Computed values

1. Y5PtAu4 in P4/mmm, (101) surface, 13.9 Å film: HSE12s calculated bandgap energy 0.00 eV
2. Rh3Ni2Pt2 in Cmcm: r²SCAN (remark: doubtful) enthalpy of mixing ΔH_mix from the I4/mmm end members Rh₃Ni₄ and Rh₃Pt₄ -52.71 meV per atom
3. Sc4Pt2AuAg in R-3m, (11-20) surface, 4.7 Å film: r²SCAN surface formation energy 1.19 J/m2
4. GeSi₃C₃Sn in P3m1: r²SCAN cell length a 3.382 Å, length of lattice vector c 22.74 Å
5. BiK₂SbS₂Se₂ in Cm: PET-MAD-S 1.6 (machine-learned potential) polycrystalline shear modulus in the Voigt-Reuss-Hill approximation 15.14 GPa, modulus of elasticity (Hill average) 36.79 GPa, frequency of the highest optical mode at Γ in the computed cell 279.3 cm-1, isotropic Poisson ratio (VRH) 0.215, longitudinal wave speed cL in a polycrystal 3.071 km/s, isotropic aggregate VS 1.850 km/s
6. Li2MgZrSe3S in Pm: GW (G₀W₀@HSE06) calculated bandgap energy 1.63 eV
7. MoY₃C₃ in Cmcm, neutral vacant yttrium site (VY) (site 2 of 2), periodic cell with 28 atoms: r²SCAN average outward displacement of the defect's nearest neighbors 0.167 Å, maximum atomic displacement in the host lattice 0.275 Å
8. InK₄BrCl₄ in Cm: HSE average nearest-neighbor distance around Br (CN = 6) 3.270 Å, average nearest-neighbor distance around Cl (CN = 6) 3.206 Å
9. ScUS₃ in Cmcm, arsenic-for-sulfur substitution (AsS) (site 1 of 2), 8.33% As doping: GGA-PBEsol electronic density of states near the Fermi level (within about 0.4 eV) 1.283 states/eV per atom, spin polarisation of the electronic states near the Fermi level 82.08 %, total spin magnetic moment of the cell 9.321 μ_B, maximum local spin moment 2.003 μ_B
10. Al₂Ga₄N₃AsP₂ in R3: PET-OMat-S (machine-learned potential) average volume per atom 16.0 Å³ per atom
11. WSi₅C₅N in P1, small pair separation: SevenNet-l3i5 (machine-learned potential) (remark: doubtful: the cell, or its vacuum, may be too small for this result) E(pair) − E(isolated defects) 0.060 eV
12. Y2ScGa9 in P4/mmm, neutral Ga vacancy (site 3 of 4), 48-atom cell, from the pure elements: r²SCAN+SOC (remark: doubtful: it includes the strain energy of another functional's geometry) formation energy 0.70 eV
13. Sc₄PAsBi₂ in Imma: TASK electronic density of states near the Fermi level (within about 0.4 eV) 0.148 states/eV per atom
14. Ti2GaN in P63/mmc: HSE electronic density of states near the Fermi level (within about 0.4 eV) 0.309 states/eV per atom
15. Fe₂RuBa₃O₉ in P3̄m1, neutral vacant iron site (VFe), periodic cell with 30 atoms: GGA-PBEsol (remark: doubtful) electronic density of states near the Fermi level (within about 0.4 eV) 0.286 states/eV per atom, spin polarisation of the electronic states near the Fermi level -50.63 %, total spin magnetic moment of the cell 6 μ_B, maximum local spin moment 3.294 μ_B
16. Al₅Ni₂RuTi₂ in P4/mmm: SOGGA electronic density of states near the Fermi level (within about 0.2 eV) 0.605 states/eV per atom